NbH2 adsorbed on Si-terminated NbSi2(10-12); rev-vdW-DF2 (remark: the surface itself rearranges); shortest bond from adsorbate Nb to surface Si 2.52 Å; shortest bond from adsorbate Nb to surface Nb 2.71 Å; shortest bond from adsorbate H to surface Nb 1.96 Å; longest Nb-H bond length within the adsorbate 2.11 Å